Computed values

Task: estimate the LAK on r²SCAN geometries result for a Zn atom (bonded to 4 O; 3.30 Å from the defect) at an O vacancy (charge 0; the missing O was bonded to 1 In, 1 Ga and 2 Zn; nearest metals Ga at 1.5 Å, Zn at 1.7 Å, In at 2.3 Å, Zn at 2.6 Å and Zn at 3.3 Å) in amorphous-phase InGaZnO4 (remark: such values missed their lab check; a learned potential made the glass).
Answer: ⁶⁷Zn quadrupolar coupling constant C_Q 18.0 MHz